otherwise H-covered Si(110), reaction SiH2Cl2(g) → SiHCl2* + H* (dissociative adsorption) at two bonded surface atoms (bare Si and bare Si), 1.25 nm² cell | HSE06-D3(BJ)//r²SCAN+rVV10 with a CCSD(T) cluster correction (remark: not checked against measurements) | adsorption energy before reaction (negative if bound): -0.40 eV | reaction energy (from the separated reactants to the product): -2.49 eV
hexagonal gallium nitride, nearest-neighbor P_{N}–F_{i} pair, charge 0, spin 1/2, about Cs symmetry, nucleus: N with 4 Ga at 1.93 to 1.98 Å, 3.19 Å from the atom with the most spin | PBEsol on HSE06 geometries (remark: this charge is never the stable one; the sign means little, as η is near 1) | quadrupole coupling eQVzz/h of ¹⁴N: -0.35 MHz
amorphous InGaZnO4, O atom (bonded to 2 Ga and 1 Zn; 3.01 Å from the defect) at an O vacancy holding two H (charge 0; as two H on metals; the missing O was bonded to 1 In and 2 Ga; nearest metals Ga at 2.0 Å, Ga at 2.0 Å, In at 2.4 Å, Zn at 2.9 Å and Zn at 3.0 Å) | LAK on r²SCAN geometries (remark: such values missed their lab check; a learned potential made the glass) | quadrupole coupling C_Q of ¹⁷O: 4.53 MHz
RuCl4* + SiH3* → RuCl3* + SiH3Cl* on Ru(0001) | rev-vdW-DF2 (remark: this method missed its lab check; only an estimate, as no saddle converged; a reactant or product has no intact minimum; further bonds break past the saddle) | activation barrier from the separately adsorbed reactants: 1.39 eV
amorphous oxide of In and Zn in the atomic ratio 1:1, O atom (bonded to 3 In at 2.05 to 2.08 Å), pristine, quenched model 2 | HSE06 on r²SCAN geometries (remark: such values missed their lab check; a learned potential made the glass) | quadrupole coupling C_Q of ¹⁷O: 5.05 MHz
SiMe4 adsorbed on a free monolayer of h-BN, coverage 0.74 per nm², intact | r²SCAN+rVV10 | deformation energy of the surface: 0.00 eV | deformation energy of the adsorbate: 0.00 eV | interaction energy of the deformed adsorbate and surface: -0.31 eV | nonlocal dispersion term of the adsorption energy: -0.22 eV
gas-phase oxidative addition RhCp + CH4 → RhH(CH3)Cp | transition-state theory with Eckart tunneling on CCSD(T)//ωB97X-D3(BJ) (remark: the same calculation in ωB97M-V missed its lab check on rates; needs a change of spin, so may be far slower; may be far slower at low pressure; its basis overbinds saddles with such heavy atoms, so the barrier is probably too low) | log10 of the rate constant in cm³ molecule⁻¹ s⁻¹ (100 °C, singlet path, high-pressure limit): -11.0 | log10 of the rate constant in cm³ molecule⁻¹ s⁻¹ (200 °C, singlet path, high-pressure limit): -11.3 | log10 of the rate constant in cm³ molecule⁻¹ s⁻¹ (300 °C, singlet path, high-pressure limit): -11.5 | log10 of the rate constant in cm³ molecule⁻¹ s⁻¹ (400 °C, singlet path, high-pressure limit): -11.5
gas-phase dissociative electron attachment e⁻ + ZnHEt → ZnEt + H⁻ | ωB97M-V//ωB97X-D3(BJ) (remark: not checked against measurements) | thermochemical threshold energy at 0 K: 2.58 eV
isolated neutral Na–Sb atom pair, zero of energy at infinitely separated atoms, lowest electronic state obtained | scalar-relativistic LDA (remark: not checked against measurements) | interaction energy (1.1 Å apart): 60.74 eV | interaction energy (1.2 Å apart): 39.56 eV | interaction energy (1.3 Å apart): 26.40 eV | interaction energy (1.4 Å apart): 18.03 eV | interaction energy (1.5 Å apart): 12.54 eV | interaction energy (1.6 Å apart): 8.854 eV
amorphous SiO2 surface with 4.1 fluorine atoms per square nanometer, etch step (*O)SiF3 + CH3F(g) → *OCH3 + SiF4(g) (CH3F breaking the last Si-O back bond; once the site has reacted with 1 HF), at the Si atom initially coordinated to three F at 1.56, 1.57 and 1.57 Å and one O at 1.61 Å, breaking the 1.61 Å bond, 1.45 nm² supercell | r²SCAN+rVV10 (remark: one edge is a state of the slab's back; one patch of a glass that a learned potential made; one site of one small amorphous model; the surface is metastable, as it has a lower form) | calculated gap of the thin slab with its surface states (before the step): 6.46 eV | calculated gap of the thin slab with its surface states (at the transition state): 3.50 eV | calculated gap of the thin slab with its surface states (after the step, with any gaseous product gone): 5.89 eV
HfZrO4 (HZO) in P-1, C_{Zr} center, atomically ordered alloy | HSE06 (remark: this charge state isn't settled) | distance from the C atom to its nearest neighbour, O (charge -1): 1.36 Å | displacement of the C atom from the lattice site (charge -1): 1.03 Å | distance from the C atom to its nearest neighbour, O (charge -2): 1.33 Å | displacement of the C atom from the lattice site (charge -2): 0.93 Å
sublimation In2(dmae)2(Me)4(s) → In2(dmae)2(Me)4(g), molecular crystal, space group Pccn, 4 formula units per primitive cell | r²SCAN+rVV10//rev-vdW-DF2 (remark: the same calculation in rev-vdW-DF2 missed its lab check on differences between like compounds) | static sublimation energy (no vibrations): 127.2 kJ/mol | sublimation enthalpy at 298 K (estimated as the static energy minus 2RT): 122.3 kJ/mol
anatase-type TiO2 with Zr occupying 1 of the Ti sites in 8 formula units, -2% biaxially strained (101) film, Cm structure | PBEsol (remark: not checked against measurements) | strain energy relative to the stress-free cell: 21.6 meV per formula unit | mean in-plane stress (positive if tensile): -4.7 GPa
dissociation of aqueous [Pd(OH)2(H2O)4]²⁺ into [Pd(OH)3(H2O)3]⁺ and H⁺ | PBE0-D3(BJ)/SMD//B3LYP-D4 with 12 explicit outer waters (remark: the same calculation in ωB97M-V/SMD missed its lab check; the method's mean absolute error on like measurements is 2.2 log units; a structure keeps a stray imaginary mode) | pKa at 25 °C: -1.3
amorphous Al2O3 with 7.2×10¹⁴ OH/cm², reaction MoCl5 → MoCl4* + Cl* at a full inhibitor layer of bis(dimethylamino)dimethylsilane (bound by SiMe2(NMe2)2 + H* → SiC4H12N* + C2H7N; 1.8 per nm²), less one molecule per cell,, 1.11 nm² supercell | HSE06-D3(BJ)//r²SCAN+rVV10 (remark: not checked against measurements; one patch of a glass that a learned potential made; the slab has a lower form) | reaction energy (from the separated reactants to the adsorbed products): -1.76 eV
surface step Rh(C2H5)(ads) → Rh(ads) + C2H5(ads) on RhAl(110) with mixed Al/Rh termination | harmonic transition-state theory on optB88-vdW//rev-vdW-DF2 (remark: the same calculation in rev-vdW-DF2 missed its lab check on barriers) | log10 of the forward rate constant in s⁻¹ (200 °C): 4.3 | log10 of the forward rate constant in s⁻¹ (300 °C): 5.8 | log10 of the forward rate constant in s⁻¹ (400 °C): 6.9 | log10 of the backward rate constant in s⁻¹ (300 °C, per site at unit coverages): 9.2
wurtzite cadmium selenide in P6_3mc, Mo_{Cd} center | r²SCAN+rVV10 with HSE06 band edges | zero phonon line (hole capture at charge +1): 0.97 eV | relaxation energy (hole capture at charge +1): 0.38 eV | mean phonon energy (hole capture at charge +1): 21 meV | lower bound on the Huang Rhys factor (hole capture at charge +1): 18.3 | classical barrier to nonradiative capture (hole capture at charge +1): 0.22 eV | emission width at 300 K (hole capture at charge +1): 0.34 eV
bare Cu(111), one impact of a neutral 50 eV Ar atom, incident along the normal, aimed at a point 0.1 Å from the highest Cu atom, on a line that passes 0.10 Å from Cu at the top and 1.36 Å from Cu 2.1 Å below the top, slab at 0 K, depths below the host's highest atom, negative above it | r²SCAN molecular dynamics (remark: one trajectory, not a mean) | depth of the projectile (at 31.4 fs): -1.34 Å | depth of the projectile (at 44.1 fs): -1.90 Å | depth of the projectile (at 58.1 fs): -2.55 Å | depth of the projectile (at 70.9 fs): -3.16 Å | depth of the projectile (at 83.8 fs): -3.78 Å
(CH3)3CN on Mo(110) with 9.1 preadsorbed O atoms per nm², surface cell area 1.75 nm² | RPBE//rev-vdW-DF2 (remark: the same calculation in rev-vdW-DF2 missed its lab check on clean surfaces) | formation energy (against CH4(g), NH3(g) and H2(g)): 3.11 eV
the gas-phase dissociative ionization e⁻ + Ir(MeCp)(CO)2 → Ir(MeCp)(CO) + CO⁺ + 2 e⁻ | B2GP-PLYP-D3(BJ)//ωB97X-D3(BJ) (remark: not checked against measurements; a ground state's spin is unsure) | thermochemical threshold energy at 0 K: 17.24 eV
C-type scandium oxide, Al_{Sc} center, q = 0, Sc site (6 × O, 2.12 Å) | r2SCAN | Bader charge of O (mean over 6 atoms 2.0 Å from the defect's centre): -1.46 e | Bader charge of Sc (mean over 6 atoms 3.2 Å from the defect's centre): 2.07 e | Bader charge of Sc (mean over 3 atoms 3.7 Å from the defect's centre): 2.07 e | Bader charge of Sc (mean over 2 atoms 4.9 Å from the defect's centre): 2.08 e
the gas-phase dissociative ionization e⁻ + SiOF → SiO⁺ + F + 2 e⁻ | ωB97M-V//ωB97X-D3(BJ) (remark: not checked against measurements) | thermochemical threshold energy at 0 K: 14.97 eV
C/Al3Ti(110) adlayer system with atomic C on the Al termination, surface cell area 1.4 nm² | rev-vdW-DF2 (remark: not checked against measurements; the surface itself rearranges; lies above a mixture of thinner and denser layers in rev-vdW-DF2; may be far too high, as forms that rebuild the surface were set aside) | mean formation energy per adsorbate (8.6 per nm², against CH4(g) and H2(g)): 1.77 eV
Ruddlesden-Popper Sr3Ti2O7 with 2 K for Sr and 2 Ta for Ti in 2 formula units, lowest arrangement found, stress-free, space group C2, the ideal Ruddlesden-Popper cell's axes a ≤ b | PBEsol (remark: not checked against measurements; the cell is polar, so this may be a frozen ferroelectric's response; includes local shifts around the defects) | ionic polarization from formal charges: 12.0 μC/cm²
gas-phase ion-pair formation e⁻ + HtBu-amd → CH3C(NH)NC(CH3)3⁻ + tBu⁺ + e⁻, parent molecule: N,N'-di-tert-butylacetamidine | B2GP-PLYP-D3(BJ)//ωB97X-D3(BJ) (remark: not checked against measurements) | thermochemical threshold energy at 0 K: 7.88 eV
NbN/AlN/NbN stack in short circuit ((0001)-oriented wurtzite film, N-terminated (111) electrodes), 8 cation layers thick, NbN (NaCl structure) strained to the film's in-plane lattice, single-domain state, abrupt interfaces, layer 1 on the negative bound-charge side | r²SCAN+rVV10 (remark: not checked against measurements; an electrode reconstructed) | density of states at the Fermi level in cation plane 7: 0.00037 per eV per cation | density of states at the Fermi level in cation plane 8: 0.0027 per eV per cation
180° domain wall on (010) in polar orthorhombic (Pca21) ZrO2, with the tetragonal pattern reversed and the polar layers shifted by half a cell | HSE06 on r²SCAN+rVV10 geometries (remark: not checked against measurements) | wall energy: 235.5 mJ/m² | barrier for the whole wall to move one step (with oxygen staying in its cation tetrahedron): 433.7 mJ/m²
free-standing TiO2(100) thin film (rutile, P42/mnm, 6 cation layers), 2×2 slab, coverage of 1 NH3 per 54 Å² on each face | PBEsol on r²SCAN+rVV10 geometries (remark: not checked against measurements; these methods wrongly put other TiO2 phases below rutile) | energy relative to the bulk rutile (P42/mnm) phase and free NH3 at 0 K: 123.5 meV per cation
zinc-blende indium phosphide, I_{P} center, in the q = +2 charge state | PBEsol (partly with r²SCAN force constants) + T-matrix (remark: not checked against measurements; the defect's scattering is probably a little low; a weak resonance can come from the cell's size) | resonant phonon-scattering frequency: 1.3 THz
alpha-quartz GeO2 in P3121, interstitial Al, with the pure elements as reservoirs | rev-vdW-DF2 with HSE06 band edges (remark: a lower state may be missing; not checked against measurements) | formation energy with Fermi level in mid gap: -2.94 eV | most stable charge with Fermi level in mid gap: 1 e
Si2Cl6 adsorbed on OH-terminated amorphous HfO2 (6.7 OH nm⁻²), molecular adsorption, coverage 0.84 nm⁻² | HSE06-D3//r²SCAN+rVV10 (remark: not checked against measurements; one small patch, and a learned potential made the glass; at best metastable, as a reacted form is lower in r2SCAN+rVV10) | adsorption energy (negative if bound): -1.98 eV
clean Si(001)-(2×1) capped with a single atomic layer of Ge, reaction SiHCl3(g) → SiHCl2* + Cl* (dissociative adsorption; the two halves go to the two atoms of one dimer) at whichever two nearby dimer atoms give the lowest path (bare Ge and bare Ge), 2.36 nm² surface cell | RPBE//r²SCAN+rVV10 (remark: r2SCAN+rVV10 missed its lab check on barriers) | activation barrier (from the adsorbed state): 0.51 eV | transition-state energy (relative to the separated reactants): 0.67 eV | reverse barrier: 1.35 eV | overall barrier (largest rise from any state to a later one): 0.67 eV